Calculated properties

Compound; Symmetry; Case; Functional; Remark; Result; experimental value
chalcopyrite CuAlS2; -; -; AFQMC on cohesion (against r2SCAN); -; auxiliary-field quantum Monte Carlo correction to the cohesive energy 0.02 eV atom⁻¹; -
Au7Tl2; R-3m; (11-23) surface; r²SCAN; -; surface energy per unit area 0.6 J/m^2; -
hexagonal RbCoF3; P6_3/mmc; -; r²SCAN; -; "D_calc 4.61 g/cm3; energy relative to competing phases 12 meV/atom; atomization energy per atom 4.22 eV atom⁻¹"; RbCoF3 (perovskite (cubic), Pm-3m): density 4.757 g/cm³ (295 K, X-ray)
hexagonal NbAg2; P6/mmm; (11-20) face; r²SCAN; -; workfunction 4.7 eV; -
rhombohedral KNa4Cl5; R-3m; -; HSE06; -; calculated band gap 6.5 eV; -
tetragonal Sr3Ni2H9; I4/mmm; -; r²SCAN; -; net spin moment 0.0 Bohr magnetons per atom; -
thortveitite (Sc2Si2O7); C2/m; -; AFQMC on cohesion (with the RPA's size correction); -; "AFQMC atomization energy per atom 6.82 eV atom⁻¹; correlation fraction of the cohesive energy (E_coh^corr/E_coh) 29 %"; -
orthorhombic GeAsSe; Pnna; -; r2SCAN+rVV10; -; ΔHf -0.2 eV atom⁻¹; -
tetragonal Fe4Ni; I4/m; (431) face; r²SCAN; -; surface energy per unit area 2.6 J/m^2; -
Zr2TiC2; C2/m; (001) surface; r²SCAN; -; workfunction 2.9 eV; -
Zr3Fe4Sn4; Pnma; (001) surface; r²SCAN; -; workfunction 4.2 eV; -
tetragonal Fe3Co4Ge; P4/mmm; -; r²SCAN; -; cell volume per atom 12 Å³/atom; -
monoclinic Ba3Si4P6; P2_1/m; -; HSE06; -; "calculated smallest direct gap 1.08 eV; calculated fundamental gap including spin–orbit effects 1.08 eV"; -
cubic Co2MnSn; F-43m; (110) face; r²SCAN; -; surface energy per unit area 1.1 J/m^2; -
protoenstatite (MgSiO3); -; -; r²SCAN; -; "D_calc 3.10 g/cm3; energy relative to competing phases 6 meV/atom; atomization energy per atom 6.04 eV atom⁻¹"; density 3.101 g/cm³ (protoenstatite, X-ray density)
monoclinic ReRh2Pt2; C2/m; (101) face; r²SCAN; -; workfunction 4.5 eV; -
L12 FePd3; -; (110) face; r²SCAN; -; surface energy per unit area 1.9 J/m^2; -
tetragonal CaCo2O4; I4_1/a; -; PBEsol+DMFT at 600 K; -; magnetic-ion share of the DOS at whichever edge of that gap has the smaller share 72 %; -
rhombohedral Al3Si2P3; R3m; -; diffusion Monte Carlo on cohesion (with LDA's fixed nodes); -; cohesive energy E_coh from diffusion quantum Monte Carlo 4.14 eV atom⁻¹; -
tetragonal CuZn2AlTe4; I-42m; -; AFQMC on the volume (with the RPA's size correction and r2SCAN's curve); -; "B0 (AFQMC) 47.8 GPa; equilibrium volume V0 from auxiliary-field QMC 27.85 Å³/atom"; -
hexagonal WRu7; P-6m2; (10-10) face; r²SCAN; -; surface energy per unit area 3.0 J/m^2; -
tetragonal V4Zn5; I4/mmm; (310) face; r²SCAN; -; workfunction 3.7 eV; -
Ag2ZrTeO6; R-3; (02-21) surface; r²SCAN; may be polar; surface energy per unit area 1.2 J/m^2; -
monoclinic Mg2Ta2O7; P2_1/c; -; r²SCAN; -; net spin moment 0.0 Bohr magnetons per atom; -